Simulation summary

| formula | space group | system | method | remark | result |
|---|---|---|---|---|---|
| orthorhombic HfNiP | Pnma | r2SCAN structure, axes b < a < c | DFT-r2SCAN | - | specific Sharvin conductance, (001) plane 0.338 ×10¹⁵ S/m²; specific Sharvin conductance, (100) plane 0.436 ×10¹⁵ S/m²; specific Sharvin conductance, (010) plane 0.296 ×10¹⁵ S/m²; specific Sharvin conductance, (110) plane 0.336 ×10¹⁵ S/m²; specific Sharvin conductance, (101) plane 0.409 ×10¹⁵ S/m²; specific Sharvin conductance, (011) plane 0.310 ×10¹⁵ S/m² |
| LaRh3 | R-3m | r2SCAN structure | r2SCAN + SOC | - | specific Sharvin conductance, (0001) plane 0.502 ×10¹⁵ S/m²; specific Sharvin conductance, (10-10) plane 0.599 ×10¹⁵ S/m²; specific Sharvin conductance, (11-20) plane 0.613 ×10¹⁵ S/m²; specific Sharvin conductance, (10-11) plane 0.594 ×10¹⁵ S/m² |
| Y5Pd2In4 | Pbam | r2SCAN structure, axes c < a < b | DFT-PBEsol | - | specific Sharvin conductance, (001) plane 0.398 ×10¹⁵ S/m²; specific Sharvin conductance, (100) plane 0.264 ×10¹⁵ S/m²; specific Sharvin conductance, (010) plane 0.213 ×10¹⁵ S/m²; specific Sharvin conductance, (110) plane 0.258 ×10¹⁵ S/m²; specific Sharvin conductance, (101) plane 0.395 ×10¹⁵ S/m²; specific Sharvin conductance, (011) plane 0.397 ×10¹⁵ S/m² |
| D019 Ni3Sn | - | - | DFT-PBEsol | not checked against measurements | specific Sharvin conductance, (0001) plane 0.847 ×10¹⁵ S/m²; specific Sharvin conductance, (10-10) plane 0.441 ×10¹⁵ S/m²; specific Sharvin conductance, (11-20) plane 0.461 ×10¹⁵ S/m²; specific Sharvin conductance, (10-11) plane 0.683 ×10¹⁵ S/m²; orientation-averaged ballistic conductance per unit area 0.597 ×10¹⁵ S/m² |